First-principles data

Formula; Space group; System; Theory; Remark; Result
Mg4S5O3; R3; -; r²SCAN+D3(BJ)-ATM; -; volume 15 Å3/atom
YCo2P2; I4/mmm, tetragonal; -1.6% biaxial strain parallel to (100); SevenNet-l3i5 (machine-learned potential); -; volume 14 Å3/atom
YSc2InN4; Cmmm, orthorhombic; +0.5% biaxial strain parallel to (001); sX-LDA; -; calculated band gap Eg 1.5 eV
NbAl7; P2/m; -; PET-OMAD-S (machine-learned potential); -; ΔEf -0.1 eV atom⁻¹
CdBeSSe; P-4m2, tetragonal; -; HSE06 hybrid DFT; -; calculated band gap Eg 2.7 eV
Sc5InN6; Pmmm, orthorhombic; -; HSE06 hybrid DFT; -; calculated band gap Eg 1.5 eV
RbInO2; R-3m; -; GW (G0W0 from PBEsol); -; calculated band gap Eg 3.4 eV
AgNi2Co3; P4/mmm, tetragonal; -; WC; -; net magnetic moment μ 1.1 μ_B/atom
TaZrMoS6; P3m1; -; HSE06+D3(BJ); -; mean density of states in a window of roughly ±0.2 eV centred on EF 0.221 states/eV per atom
LaIr2Ga2; I4/mmm; -; vdW-DF3-opt2; -; ΔEf -0.7 eV atom⁻¹
K2AgRhH6; P-3m1; -; PET-OMAD-S (machine-learned potential); -; "C44 4.98 GPa; Poisson's ratio (Voigt–Reuss–Hill average) 0.278"
TaW2MoP4; Pmm2, orthorhombic; -; r2SCAN meta-GGA; -; volume 15 Å3/atom
AuCu2AsTe4; I-42m, tetragonal; -; r²SCAN+SOC; -; volume 28 Å3/atom
double perovskite Ba2CdWO6; Fm-3m; -; DFT-LDA; -; "average high-frequency dielectric constant 4.877; direction-averaged n(0) 2.208; birefringence n∥ − n⊥ relative to the optic axis 0.000"
BaGeN2; P4/nmm, tetragonal; -; HSE06 hybrid DFT; -; ΔEf -0.2 eV atom⁻¹
Ga4P2AsSb; P-4m2; -; PET-OMat-S (machine-learned potential); -; B0 61 GPa
Nb2AlC; R-3m, rhombohedral; (0001) biaxial strain, ε∥ = +3%, ε⊥ = 0; DFT (PBEsol); -; "mean density of states in a window of roughly ±0.2 eV centred on EF 0.522 states/eV per atom; Fermi-surface average of vF 4.250 10⁵ m/s; energy difference ΔE with respect to the unstrained lattice 32.02 meV per atom; average of the two in-plane principal stresses (tension taken as positive) 10.97 GPa"
V3GaO8; Cm, monoclinic; -3.6% axial strain in the [010] direction; DFT (PBEsol); -; "largest atomic spin magnetic moment 0.854 Bohr magnetons; energy difference ΔE with respect to the unstrained lattice 9.988 meV per atom; uniaxial stress σ (positive in tension) -6.363 GPa"
Cs2O8IBr; I-4m2; -; DD-RSH-CAM; -; calculated smallest direct gap 8.151 eV
CdHgMn2Te4; P3m1, trigonal; lattice parameters set to CdHgZn2Te4 values; HSE06 hybrid DFT; without LO-TO splitting; highest optical phonon frequency at Γ 207 cm⁻¹
AgCuZnSnSe4; I-4; -; r2SCAN meta-GGA; without LO-TO splitting; highest optical phonon frequency at Γ 216 cm⁻¹
TaTiMoS6; P3m1, trigonal; -; HSE06+D3(BJ); doubtful: it includes the strain energy of another functional's geometry; ΔEf -1.2 eV atom⁻¹
GaAl2PAs2; I-4m2, tetragonal; [001] axis strained by +2%, remaining dimensions unchanged; HSE06 hybrid DFT; -; calculated band gap Eg 2.1 eV
RuCoNiAl3; P4mm, tetragonal; -1% biaxial strain parallel to (001); MS-B86bl; -; calculated band gap Eg 0.0 eV